Calculated properties

F-terminated m-HfO2(-111) (18.3 F nm⁻²), reaction Hf(NH2)2* + F* + NH3(g) → Hf(NH2)3* + HF(g) at a top Hf atom (originally bonded to 6 F; already out on the surface, 6.3 Å from its lattice site), in a rebuilt form of the surface, 1.31 nm² cell
functional: ωB97M-V//r2SCAN+rVV10
remark: not checked against measurements; the surface has many rebuilt forms, and lower ones may exist; the surface is metastable, as it has a lower form
reaction energy of the ligand's uptake: 0.62 eV

amorphous ZrF4, reaction Zr(CO)* + CO(g) → Zr(CO)2* at a top Zr atom (originally bonded to 6 F), 1.39 nm² cell
functional: RPBE//r2SCAN+rVV10
remark: not checked against measurements; one site of one small amorphous model
reaction energy of the ligand's uptake: 0.13 eV

β-ZrF4(100) with one ZrF4 adunit, reaction Zr(OCH3)* + F* + CH3OH(g) → Zr(OCH3)2* + HF(g) at the added Zr atom (originally bonded to 6 F), 1.54 nm² cell
functional: r2SCAN+rVV10
remark: not checked against measurements; a state may be metastable
reaction energy of the ligand's uptake: 0.12 eV

fluorinated α-Al2O3(0001), with 10.2 F per nm², reaction Al* + F* + HNMe2(g) → Al(NMe2)* + HF(g) at a top Al atom (originally bonded to 3 F and 3 O), in a rebuilt form of the surface, 1.37 nm² cell
functional: r2SCAN+rVV10
remark: not checked against measurements; the surface has many rebuilt forms, and lower ones may exist
reaction energy of the ligand's uptake: 0.01 eV

alpha-AlF3 (01-12), 6-fold coordinated site, reaction AlCl* + F* + HCl(g) → AlCl2* + HF(g) at a top Al atom (originally bonded to 6 F), 1.92 nm² cell
functional: ωB97M-V//r2SCAN+rVV10
remark: not checked against measurements; a state may be metastable
reaction energy of the ligand's uptake: 0.85 eV